Computed values

crystal  space group  functional  remark  result
ordered Sr₀.₇₅Ca₀.₂₅H₂  I4/mmm  HSE12s  -  volume 16 Å³/atom
TiNiCoAl  F4̄3m  SCAN  doubtful: a missing or small moment may come from starting with too little spin, or none  volume 12 Å³/atom
NbIr₂Cu  P4/mmm  PET-OMat-S (machine-learned potential)  -  volume 15 Å³/atom
Cd2PbHgSTe3  Pm  rSCAN  doubtful: the cell and its end members may not have kept one structure  energy of mixing from Cd3HgSTe3 and Pb3HgSTe3 in the Pm structure 17.72 meV/atom